First-principles data

SbSc3O6 (space group R3) / PBEsol / cell volume per atom 12 A^3/atom
Ga₃PAsSb (space group Imm2) / SevenNet-0 (machine-learned potential) / GH 21.98 GPa / isotropic Young's modulus in the Voigt–Reuss–Hill (VRH) scheme 58.21 GPa